DFT results

[r²SCAN] substitutional N on an O site near the amorphous SiO2/amorphous InGaZnO4 interface, 0.3 Å deep in the a-SiO2 layer measured from interface 1, bonded to 1 In, 1 Si and 1 Zn (remark: one site in one model; a metastable level in HSE06; includes a wider rearrangement of the stack; not converged with the cell's size; the same calculation in HSE06 missed its lab check): transition level above valence band of amorphous InGaZnO4 (+3/+2) = 1.13 eV, transition level above valence band of amorphous InGaZnO4 (+2/+1) = 0.48 eV, transition level above valence band of amorphous InGaZnO4 (0/-1) = 1.33 eV
[TASK] substitutional carbon (C_O) with additional hydrogen near the a-HfO2/a-InGaZnO4 heterointerface, d_int = 1.0 Å (in a-InGaZnO4, from interface #2) (remark: one site in one model; one charge is only metastable; the passivant doesn't stay bonded at the defect; includes a wider rearrangement of the stack; an unsure charge correction; the same calculation in HSE06 missed its lab check): transition level above valence band of amorphous InGaZnO4 (+5/+4) = 3.58 eV
[HISS] O vacancy with added N near the amorphous Al2O3/amorphous InGaZnO4 interface, d_int = 1.2 Å (in a-Al2O3, from interface #1) (remark: one site in one model; the passivant doesn't stay bonded at the defect; includes a wider rearrangement of the stack; an unsure charge correction; the same calculation in HSE06 missed its lab check): transition level above valence band of amorphous InGaZnO4 (+5/+3) = 1.58 eV